First-principles data

Compound; Space group; System; Theory; E_surf [J/m2]
tetragonal copper manganese arsenide; -; (211) surface plane; r²SCAN; 0.81
MgCoNi; Imma; (211) surface plane; r²SCAN; 1.83